DFT results

formula & case & method & remark & molecular adsorption energy (negative if bound) [eV] \\
\hline
a-SiO$_2$ (4.1 OH/nm²) & Mo(CO)6 adsorbed on a full inhibitor layer of pivalic acid (bound by tBuCOOH + OH* → C5H9O2* + H2O; 2.8 per nm²), supercell area of 1.45 nm² & optB88-vdW//r2SCAN+rVV10 & not checked against measurements; one patch of a glass that a learned potential made; the slab has a lower form & -0.74 \\
bare Mo(110) & bis(ethylbenzene)molybdenum adsorbed on a full inhibitor layer of 3-hexyne (bound by hexyne → C6H9* + ½ H2; 3.3 per nm²), 1.54 nm² cell & r2SCAN+rVV10 & not checked against measurements; a structure isn't fully relaxed & -0.84 \\
amorphous Al2O3 with 7.2 OH per nm² & MoOCl4 adsorbed on a full inhibitor layer of (dimethylamino)trimethylsilane (bound by SiMe3(NMe2) + H* → SiC3H9* + C2H7N; 2.7 per nm²), 1.11 nm² cell & HSE06-D3(BJ)//r2SCAN+rVV10 & not checked against measurements; one patch of a glass that a learned potential made; the slab has a lower form & -0.87 \\
clean copper (111) surface & tricarbonyl(trimethylenemethane)ruthenium adsorbed on a full inhibitor layer of 1-hexyne (bound by BuCCH → C6H9* + ½ H2; 6.1 per nm²), supercell area of 1.48 nm² & rev-vdW-DF2//r2SCAN+rVV10 & not checked against measurements & -0.24 \\
clean cobalt (0001) surface & HfCl4 adsorbed on a full inhibitor layer of butanal (bound by butanal → C4H7O* + ½ H2; 6.1 per nm²), supercell area of 1.47 nm² & r2SCAN+rVV10 & not checked against measurements & -0.36 \\
β-Si$_3$N$_4$(0001) with mixed OH/NH termination (6.0 and 6.0 groups per nm², respectively) & tricarbonyl(cycloheptatriene)molybdenum adsorbed, supercell area of 1.50 nm² & optB88-vdW//r2SCAN+rVV10 & not checked against measurements; the slab has a lower form & -0.91 \\
bare W(110) & Mo(C6H6)2 adsorbed on a full inhibitor layer of (dimethylamino)trimethylsilane (bound by SiMe3(NMe2) → SiC5H14N* + ½ H2; 2.0 per nm²), less one molecule per cell,, 1.48 nm² cell & r2SCAN+rVV10 & not checked against measurements; a structure isn't fully relaxed & -3.51 \\
clean ruthenium (0001) surface & (dimethylamino)trimethylsilane adsorbed, supercell area of 1.01 nm² & optB88-vdW//r2SCAN+rVV10 & not checked against measurements & -1.15 \\
clean C54-TiSi$_2$(001) & tricarbonyl(trimethylenemethane)ruthenium adsorbed on a full inhibitor layer of butanethiol (bound by BuSH → C4H9S* + H*; 5.1 per nm²), supercell area of 1.57 nm² & rev-vdW-DF2//r2SCAN+rVV10 & not checked against measurements; the slab has a lower form & -0.33 \\
H/O/TiN(111) with a full O layer on the next-layer N sites and an H:O ratio of 1:3, H sitting on O & tricarbonyl(1,3-cyclohexadiene)ruthenium adsorbed, supercell area of 0.93 nm² & RPBE//r2SCAN+rVV10 & not checked against measurements & 0.25 \\
a-HfO$_2$ (6.7 OH/nm²) & HfI4 adsorbed on a full inhibitor layer of butanethiol (bound by BuSH + OH* → C4H9S* + H2O; 3.3 per nm²), supercell area of 1.19 nm² & ωB97M-V//r2SCAN+rVV10 & not checked against measurements; includes a rearrangement of the surface; one patch of a glass that a learned potential made & -1.56 \\
Cu2O(100) with 5.6 bridging OH per nm² (a model of copper's native oxide) & H2O adsorbed on a full inhibitor layer of bis(dimethylamino)dimethylsilane (bound by SiMe2(NMe2)2 + H* → SiC4H12N* + C2H7N; 1.4 per nm²), 1.43 nm² cell & HSE06-D3(BJ)//r2SCAN+rVV10 & r2SCAN+rVV10 missed its lab check on layers' densities and losses & -0.53 \\
hydroxylated monoclinic ZrO$_2$(-111) facet bearing 4.5 bridging OH groups per square nanometer & H2O adsorbed on a full inhibitor layer of acetic acid (bound by AcOH + OH* → C2H3O2* + H2O; 4.5 per nm²), supercell area of 1.33 nm² & optB88-vdW//r2SCAN+rVV10 & r2SCAN+rVV10 missed its lab check on layers' densities and losses & -1.17 \\
a-Si$_2$N$_2$O with mixed termination (1.7 NH$_2$ + 3.4 OH + 3.4 NH per nm²) & AsH3 adsorbed, supercell area of 1.18 nm² & rev-vdW-DF2//r2SCAN+rVV10 & not checked against measurements; one patch of a glass that a learned potential made; the slab has a lower form & -0.26 \\